Simulation summary

With r²SCAN+rVV10 on rescaled r²SCAN geometries, we obtain for C bound to the Si vacancy in rhodium silicide (RhSi) in Pnma (C coordinated by 5 Rh) (remark: not checked against measurements) a binding energy of interstitial carbon to the vacancy excluding ZPE (positive for attraction) of 2.23 eV and a zero-point-corrected vacancy binding energy E_bind of interstitial C (ZPE from r2SCAN, positive when binding is favorable) of 2.28 eV.
With r²SCAN+rVV10 on rescaled r²SCAN geometries, we obtain for C trapped at a vacancy of Mo in Mo3Si in Pm-3n (C next to 1 Si and 5 Mo) (remark: not checked against measurements) a binding energy of interstitial carbon to the vacancy excluding ZPE (positive for attraction) of 2.37 eV and a zero-point-corrected vacancy binding energy E_bind of interstitial C (ZPE from r2SCAN, positive when binding is favorable) of 2.40 eV.